W on the Si site (W(Si)) in 4H-SiC (P63mc) (4H, Si(k) site, neutral charge state, 2 unpaired electrons, defect concentration 1×10²⁰ cm⁻³) was studied in r2SCAN + T-matrix and Boltzmann transport (remark: this method missed its lab check; leaves out scattering by the defect's spin or reorientation), where its average phonon-defect scattering rate at 2 THz due to force-constant changes only equals 0.19 ns⁻¹, its average phonon-defect scattering rate at 3 THz due to force-constant changes only equals 1.1 ns⁻¹, its average phonon-defect scattering rate at 4 THz due to force-constant changes only equals 5.0 ns⁻¹, its average phonon-defect scattering rate at 6 THz due to force-constant changes only equals 120 ns⁻¹, its average phonon-defect scattering rate at 8 THz due to force-constant changes only equals 110 ns⁻¹ and its average phonon-defect scattering rate at 12 THz due to force-constant changes only equals 46 ns⁻¹.